Simulation summary

Crystal, Symmetry, Case, Theory, Result
tetragonal ordered CdSe0.8Te0.2, I-4m2, -, Stillinger-Weber (force field), bulk modulus K 50 GPa
hexagonal Cu3Ge, P-6m2, -1.5% (0001) biaxial strain, GGA-PBEsol, average volume per atom 12.6 Å³/atom